First-principles data

Crystal, Symmetry, Theory, Result
Mn4CrF10, R-3m, r²SCAN+U, conduction-band effective mass 0.56 m_0
Br6In2NpTl, "R3, No. 146", r²SCAN+U, theoretical minimum direct band gap 2.75 eV; theoretical E_g (with SOC) 2.60 eV